| Formula | Space group | Case | Theory | Result |
|---|---|---|---|---|
| rhombohedral Mg₂B₂N | R-3m, rhombohedral | spin-orbit: if heavy | r²SCAN | r2SCAN resistivity of a square wire of width 8 nm at 300 K, including any spin-orbit correction 20.7 micro-ohm cm |
| BaCaTl6 | P4/mmm | (100) surface | r²SCAN | surface energy σ 0.38 J m-2 |